Simulation summary

At the PBE+U level, the (100) surface of HfTiO4 [I-4m2] (5.8 Å film) (remark: doubtful: the cells may differ in a second way, such as a distortion that only some of them made, so their differences needn't come from the stated change) shows an ionization potential of 6.44 eV. At the PBEsol level, the (11-20) face of C2HfSi [R3m, rhombohedral] (6.6-Å-thick slab) shows an ionization potential of 3.81 eV. At the PBEsol level, a (100) film of Mg4ZnO5 (about 13 Å thick ({211} on the underlying cubic axes), with Ca for the outermost Mg) shows an ionization potential of 2.97 eV. At the r²SCAN level, the (010) face of γ-YPS (16.2-Å-thick slab) shows an ionization potential of 6.73 eV.